First-principles data

Calculations on NiRhPd2 in P4/mmm with r2SCAN yield a Ni–Pd nearest-neighbor distance of 2.61 Å and a minimum Rh–Rh interatomic distance of 2.70 Å.

Calculations on LaNiZn2Al in Imm2 with r2SCAN yield a Ni–Al nearest-neighbor distance of 2.43 Å, a Ni–Zn nearest-neighbor distance of 2.47 Å and a La–Zn nearest-neighbor distance of 3.17 Å.